Computed values

monoclinic CaMgRb2I6 (calcium magnesium rubidium iodide) (space group Pm) | mBJ | electron band mass 0.72 m_0
rhombohedral SSb2Zn (space group R3m) | r2SCAN+D3(BJ) | electron band mass 0.26 m_0
Ag2Al2SeS3 (space group C2) | rMS-RPBEl | electron band mass 0.22 m_0
monoclinic Ag2SSiSrTe3 (space group Cm) | r2SCAN+rVV10 (remark: doubtful: it relaxed to a cell whose proportions differ from the given one's by over 8%) | electron band mass 0.47 m_0
La2IBr5 (space group Cm) | HSE06+D3(BJ) | electron band mass 0.94 m_0
orthorhombic Au2SiTe3 (space group Cmc2_1) | r2SCAN+D3(BJ) | electron band mass 0.31 m_0
monoclinic SrNb2O6 (strontium metaniobate) (space group C2/m) | SOGGA | electron band mass 1.07 m_0
HfPb2GeO8 (space group Imm2) | PBEsol (remark: doubtful: the gap is so narrow that the bands may be inverted) | electron band mass 0.16 m_0
monoclinic GaInS2Te (space group Cc) | r2SCAN+D3(BJ) | electron band mass 0.25 m_0
ZnAsS3 (space group C2/m) | TASK | electron band mass 0.59 m_0
Cd2Be2S3Se (space group Pmm2) | mBJ | electron band mass 0.29 m_0
hexagonal ordered RbGaSi0.5Ge0.5 (space group P-6m2) | r2SCAN (remark: doubtful: the gap is so narrow that the bands may be inverted) | electron band mass 0.25 m_0
trigonal S3Se3SiSn2 (space group P3m1) | LDA (remark: doubtful: the gap is so narrow that the bands may be inverted) | electron band mass 0.47 m_0
orthorhombic CdHgZnS3 (cadmium mercury zinc sulfide) (space group Imm2) | TASK | electron band mass 0.19 m_0
Pb2Ti3O8 (space group C2/m) | r2SCAN | electron band mass 1.43 m_0
ZnBe4S2Se3 (space group Imm2) | TASK | electron band mass 0.44 m_0